DFT results

Within rev-vdW-DF2, SiCl2(CH3)2* dissociation to SiCl(CH3)2* + Cl* at the (110) surface of tungsten (remark: not checked against measurements) is found to have a reaction energy E_rxn, non-interacting separate adsorbates of -1.90 eV.